Calculated properties

| crystal | symmetry | case | theory | remark | valence band maximum below the vacuum level [eV] |
|---|---|---|---|---|---|
| (110) cubic Ba2CaO6Se surface | Fm-3m, No. 225 | 11.5 Å thick | HISS+SOC | - | 6.59 |
| CuBO2 | I-42d | (110) surface, 6.1 Å film | HISS | - | 6.72 |
| triclinic As2OS2 | P1, No. 1 | ultrathin sheet, 2 monolayers | r2SCAN+rVV10 | - | 5.78 |
| (001) tetragonal Pb2SeTe surface | P4/nmm, No. 129 | 12.6 Å thick | DFT-r2SCAN | - | 4.58 |
| F2ORe | - | bismuth incorporated on the rhenium sublattice (Bi_{Re}) in a sheet, substituted fraction x = 1/8 | DFT-HSE06 | doubtful | 7.26 |
| monoclinic S2Se4Sn2Zr | C2/m, No. 12 | ultrathin sheet, 2 monolayers | HSE06+D3 | - | 6.49 |
| AlAsSSi | - | ultrathin sheet | PBEsol+D3(BJ) | doubtful | 5.76 |
| (010) monoclinic BrCsHgI2 surface | P2_1/m, No. 11 | 6.7 Å thick | v2-sregTM | - | 6.40 |
| TiS3 | - | neutral S-on-Ti antisite in a sheet, 32-atom cell | SCAN | doubtful | 5.26 |
| In4Se3S | - | Ga substituting for In (site 1 of 4) in a sheet, 6.25% Ga | DFT-r2SCAN | - | 6.29 |
| LaInO3 | P21/m | (010) surface, 4.1 Å film | r2SCAN+SOC | - | 5.61 |
| (100) monoclinic Al3As2P surface | C2, No. 5 | 5.9 Å thick | DFT-HSE06 | - | 5.80 |